Crystal  Symmetry  System  Method  Result
Li2Ti3O6  Fddd  wavelength: 633, thickness: 10  DFT (PBEsol)  redness a* 21; yellowness b* -11; chroma C* 24; share of sunlight that a flat surface absorbs 59 %; transmittance of daylight through a film 10 nm thick 91 %; width of the hyperbolic range of photon energy 0.28 eV
2H-tantalum diselenide  -  wavelength: 775, thickness: 10  r2SCAN meta-GGA  redness a* -4; yellowness b* -5; chroma C* 7; share of sunlight that a flat surface absorbs 70 %; transmittance of daylight through a film 10 nm thick 65 %; width of the hyperbolic range of photon energy 0.47 eV
Sr5Hg2  C2/c  wavelength: 555, thickness: 200  DFT (PBEsol)  redness a* -2; yellowness b* 4; chroma C* 5; share of sunlight that a flat surface absorbs 35 %; transmittance of daylight through a film 200 nm thick 0.00 %; width of the hyperbolic range of photon energy 0.00 eV
cubic Al<sub>3</sub>Se<sub>4</sub>  No. 215  wavelength: 633, thickness: 10  DFT (PBEsol)  redness a* -5; yellowness b* -18; chroma C* 19; share of sunlight that a flat surface absorbs 54 %; transmittance of daylight through a film 10 nm thick 91 %; width of the hyperbolic range of photon energy 0.00 eV